First-principles data

* tetragonal AlInCu2Te4 (I-4, no. 82): PET-OMat-S (machine-learned potential) elastic stiffness c44 27.03 GPa, Hill-averaged Poisson ratio 0.309, longitudinal wave speed c_L in a polycrystal 3.639 km s⁻¹, isotropic aggregate V_S 1.914 km s⁻¹, Debye temperature derived from elastic moduli 206.1 K
* high-temperature tetragonal NbPO5, vanadium replacing Nb, sublattice concentration 1/4: TASK theoretical maximum gap around the Fermi energy 2.229 eV, theoretical ε(lowest unoccupied) − ε(highest occupied) 2.229 eV
* monoclinic In3Sc4YN8 (P2/m, no. 10), neutral missing Sc atom (site 2 of 2), 32-atom simulation cell: HISS (remark: doubtful) total spin moment per cell 3 Bohr magnetons
* pyrochlore Ca2Sb2O7, Ge replacing Sb, sublattice concentration 1/8: HISS theoretical maximum gap around the Fermi energy 2.245 eV, theoretical ε(lowest unoccupied) − ε(highest occupied) 0.000 eV, total spin moment per cell 1 Bohr magnetons, maximum spin magnetic moment on a single atom 0.251 Bohr magnetons [measured: undoped Ca2Sb2O7 (Imma): band gap 3.6 eV (powder)]
* monoclinic TlYP2Se6 (P21, no. 4): HSE06 theoretical maximum gap around the Fermi energy 2.229 eV, theoretical ε(lowest unoccupied) − ε(highest occupied) 2.229 eV
* cubic AlY3(3 1 1) slab (Pm-3m, no. 221), t_film = 8.5 Å: r2SCAN+SOC (remark: doubtful: it includes the strain energy of another functional's geometry) surface energy per unit area 1.16 J m-2
* Li2O (Pnma), (010) surface, 6.2 Å film: PBEsol+D3 (remark: doubtful: it includes the strain energy of another functional's geometry) surface energy per unit area 1.37 J m-2
* orthorhombic Ge2TiSiO8 (Pmmm, no. 47): LAK (remark: doubtful: it includes the strain energy of another functional's geometry) E_f -2.44 eV per atom